Calculated properties

| Formula | Symmetry | Case | Method | Density of states within about 0.4 eV of the Fermi level [states/eV per atom] | Energy relative to the unstrained cell [meV/atom] | Mean in-plane stress, positive in tension [GPa] |
|---|---|---|---|---|---|---|
| orthorhombic HfZr3Ti2N6 (hafnium zirconium titanium nitride) | Amm2 | -1.5% isotropic strain within the (001) plane | GGA-PBEsol | 0.348 | 10.83 | -10.69 |